Simulation summary

compound	symmetry	system	method	remark	result
gaseous P(CF3)2	-	name: bis(trifluoromethyl)phosphorus	G0W0@ωB97X-D3(BJ)//ωB97X-D3(BJ)	not checked against measurements	binding energy of the occupied level numbered 7 from the HOMO, degenerate sets counted once 16.5 eV; binding energy of the occupied level numbered 8 from the HOMO, degenerate sets counted once 17.1 eV; binding energy of the occupied level numbered 9 from the HOMO, degenerate sets counted once 17.3 eV; binding energy of the occupied level numbered 10 from the HOMO, degenerate sets counted once 17.6 eV; binding energy of the occupied level numbered 11 from the HOMO, degenerate sets counted once 20.0 eV; binding energy of the occupied level numbered 12 from the HOMO, degenerate sets counted once 20.7 eV
amorphous In-Ga-Zn-O (In:Ga:Zn = 1:2:1)	-	O atom (bonded to 1 In and 2 Ga; 2.91 Å from the defect) at an O vacancy (charge 0; the missing O was bonded to 1 In and 3 Ga; nearest metals Ga at 1.4 Å, In at 2.0 Å, Ga at 2.3 Å, Ga at 2.6 Å and Ga at 3.5 Å)	r²SCAN	such values missed their lab check; a learned potential made the glass	C_Q (e²qQ/h) of ¹⁷O 4.37 MHz; EFG asymmetry parameter η 0.52
h-BN	P63/mmc	O on N's site next to O on N's site, at the measured lattice, charge +1, spin 1/2, about Cs symmetry, nucleus: B with 1 N at 1.46 Å and 2 O at 1.56 Å, with the most spin	PBEsol on HSE06 geometries	-	isotropic hyperfine parameter a for ¹¹B 481 MHz; ¹¹B anisotropic hyperfine constant b (A∥ = a + 2b) 35.4 MHz; e²qQ/h for ¹¹B -2.47 MHz; local spin population from Voronoi analysis 0.638 electrons
reaction Ni(CH2CHCH2)(Cp)* → Ni(cyclo[CCHCHCHCH])(CH2CHCH2)* + H* on Al/Ni-terminated NiAl(110) precovered with 2.1 CH3CH(CH2)CH3 per nm²	-	0.94 nm² cell	optB88-vdW//rev-vdW-DF2	the same calculation in rev-vdW-DF2 missed its lab check on clean surfaces' barriers	barrier height from the adsorbed reactant to the transition state 1.13 eV; ETS relative to the gas-phase reactant 0.25 eV; coverage-induced shift of the transition-state energy from its clean-surface value, both relative to the gas phase 0.05 eV
diamond cubic Si	-	Y at an interstitial site, charge +3, atom: Y with 10 Si at 2.60 to 2.86 Å, part of the defect	r2SCAN ΔSCF	such values missed their lab check, which had only other elements; one k-point can split like atoms by about 0.3 eV	initial-state Y 3d binding-energy shift with respect to the Y_Si defect with charge -1 0.43 eV
cluster of 6 In atoms on a single layer of 1T-PtSe₂	-	lowest form found, unreacted with the surface	PBEsol	the same calculation in r2SCAN+rVV10 missed its lab check	per-atom dissociation energy of the supported cluster into isolated adatoms 0.21 eV; energy to remove one atom from the cluster as an isolated adatom 0.37 eV; mean adsorption energy per atom relative to free atoms (positive = exothermic) 2.11 eV; E_frag (4 + 2 atoms, fragments adsorbed) 0.61 eV; E_frag (3 + 3 atoms, fragments adsorbed) 0.65 eV
Ni2Al3	P-3m1	interstitial Cl, another low site, Cl takes a site of Ni and pushes that atom out, Cl next to 4 Al, host Ni displaced off the lattice sites, 0.69 Å from the nearest ideal Ni site	r²SCAN	rough, from a coarse k-mesh	defect relaxation volume 16.0 Å3
alpha-quartz GeO₂	-	complex of a F-for-O substitution and an Y-for-Ge substitution, charge +1, spin 1/2, about C1 symmetry, nucleus: F with 1 Ge at 1.82 Å and 1 Y at 2.19 Å, part of the defect, 2.94 Å from the atom with the most spin	PBEsol on HSE06 geometries	-	local spin population from Voronoi analysis -0.001 electrons
W₂C	P-31m	Sb-for-W substitution	r²SCAN	-	q_Bader(Sb) 0.58 e; local magnetic moment on Sb 0 Bohr magnetons; defect relaxation volume 6.1 Å3; nearest Sb–C separation 2.26 Å; nearest Sb–W separation 2.84 Å
quartz (SiO₂)	P3₂21	complex of a S-for-O substitution and a Zr-for-Si substitution, charge +3, C1 symmetry	RPBE at r2SCAN's lattice	-	S–O bond length at the defect 1.622 Å
Al grain boundary diffusion along the Σ9 (221)[1-10] symmetric tilt boundary in fcc Rh	-	-	r²SCAN	this method missed its lab check	relative energy of substitutional Al, referenced to the most stable Al state there 0.00 eV; energy difference between the substitutional Al–vacancy pair on Rh sites and the most stable state of Al there 1.28 eV; interstitial or interstitialcy Al defect energy, with the most stable Al state there as zero 0.92 eV
Ar at the Σ17 (410)[001] symmetric tilt grain boundary in fcc Cu	-	one solute atom per 0.79 nm²	r²SCAN	only its sign was checked against measurements	Δ(2γ_int) per solute atom in the Rice-Wang model, solute in the as-cleaved position (negative = embrittling) -3.47 eV; work of separation with solute minus that without, per area (solute not moved to another surface site after cleavage) -0.70 J/m^2